{"compound": "diamond cubic Si", "system": "carbon-gallium pair (C_i–Ga_Si), Cs geometry, charge q = -1", "method": "PBEsol at r2SCAN's lattice", "average C–Si bond length (3 bonds of the defect C, 64-site supercell, single k-point) [Å]": 1.796}
{"compound": "β-Si3N4", "system": "carbon-on-nitrogen substitution (C_N), charge state 0, C_3h symmetry", "method": "HSE06 at r2SCAN's lattice", "average C–Si bond length over 3 bonds to the defect C [Å]": 1.811}
{"compound": "Si2N2O", "space_group": "#36", "system": "carbon-on-nitrogen substitution (C_N), charge state +1, C1 symmetry", "method": "DFT (r2SCAN)", "average C–Si bond length over 3 bonds to the defect C [Å]": 1.837, "net integrated spin magnetization [Bohr magnetons]": 0}
{"compound": "alpha-quartz SiO2", "space_group": "#154", "system": "lithium-carbon pair (Li_i–C_O), charge state -1, C1 symmetry", "method": "RPBE at r2SCAN's lattice", "average C–Si bond length over 3 bonds to the defect C [Å]": 1.766}